Computed values

## the gas-phase protolysis Ir(C2H4)2Cp + N2H4 → Ir(NH2NH)(C2H4)2 + CpH
ωB97X-D3(BJ) results
Ir-N distance (new bond in the first product): 2.02 Å
Ir-N Mayer bond order (new bond in the first product): 1.30
Hirshfeld charge on the Ir in the first product: 0.12 e
H-C distance (new bond in the second product): 1.11 Å
H-C Mayer bond order (new bond in the second product): 0.92